r2SCAN ΔSCF on HSE06 geometries run on SiO2/strained-Si0.75Ge0.25(110) (in-plane lattice constant of Si), O atom (bonded to 2 Si at 1.61 to 1.62 Å with an angle of 153°; 2.5 Å from the defect's centre; 4.9 Å into the amorphous SiO2 from the interface) at an O vacancy (charge 0; 5.5 Å into the amorphous SiO2 from the interface) in a stack (remark: atoms' shifts narrowly missed their lab check; one small model of the interface) finished: O 1s binding energy shift relative to the average inside the defect-free amorphous SiO2 = -0.10 eV
r2SCAN+rVV10 run on single Cu atom adsorbed on a pseudomorphic Nb bilayer on Mo(110) (remark: this method missed its lab check on metal adatoms; the added element's arrangement is assumed) finished: adatom binding energy relative to the free atom (negative = bound) = -3.786 eV